Calculated properties

optB88-vdW//rev-vdW-DF2 gives BH2 adsorbed on Mo(110) precovered with 2.3 (Cp) per nm² (1.75 nm² cell) (remark: the same calculation in rev-vdW-DF2 missed its lab check on clean surfaces) a formation energy (reference species: BH₃(g), H₂(g)) of -2.39 eV.

RPBE//rev-vdW-DF2 predicts that TiI on Al₃Ti(110) with Al termination and an C precoverage of 10.7 per nm² (slab area 1.4 × 10⁻¹⁴ cm² per cell) (remark: the same calculation in rev-vdW-DF2 missed its lab check on clean surfaces; the surface itself rearranges; the layer has a lower arrangement that the search missed; may include a further rebuilding of the surface) has a formation energy referenced to solid Ti and gas-phase HI and H₂ of -3.58 eV.

r²SCAN gives an O vacancy near the interface of amorphous La2O3 on amorphous SiO2 (2.4 Å into the amorphous La2O3 from interface 1, at a site bonded to 3 La, Fermi level at the VBM of amorphous La2O3, against O2 molecules) (remark: one site in one model; a lower structure may be missing; not checked against measurements) a defect formation energy in charge state +2 of 0.21 eV.

rev-vdW-DF2 predicts that HfCpNCl adsorbed on Hf/N-terminated HfN(100) (remark: this method missed its lab check) has a ΔE_form, energy zero set by solid Hf and CH₄, HCl, NH₃ and H₂ gases of 1.04 eV.